DFT results

At the DFT-r2SCAN level, Mn2ZnS4 [Fd-3m, no. 227] shows a density of 3.89 g/cm³, an energy above competing phases of 38 meV/atom, a cohesive energy of 3.71 eV/atom and a states at Fermi level of 0.43 per eV per atom. According to DFT-r2SCAN, spinel CdY2Te4 has a density of 5.32 g/cm³, an energy above competing phases of 17 meV/atom and a cohesive energy of 3.99 eV/atom.